{"formula": "(110) cubic FeIr2Mg surface", "sg": "Fm-3m, #225", "case": "8.5 Å slab", "xc": "rVV10", "work function [eV]": 4.74}
{"formula": "Mg2Zn3S3O2", "sg": "P1", "xc": "r²SCAN", "shear modulus (Hill average) [GPa]": 34.03, "Young's modulus (Hill average) [GPa]": 90.76, "energy of mixing from Mg2Zn3O5 and Mg2Zn3S5 in the C2 structure [meV/atom]": 30.07, "Poisson's ratio (Hill average)": 0.334, "longitudinal speed of sound in a polycrystal [km/s]": 6.025, "transverse speed of sound in a polycrystal [km/s]": 3.010}
{"formula": "FeScSi", "case": "film with its surfaces parallel to the (100) planes, roughly 10 angstroms thick, using the ordered phase's crystallographic axes", "xc": "GGA-PBEsol", "net moment [μB/atom]": 0.17}
{"formula": "ReB2-type RuB2", "sg": "P63/mmc", "case": "(10-10) surface, 10.0 Å film", "xc": "HSE", "work function [eV]": 4.94}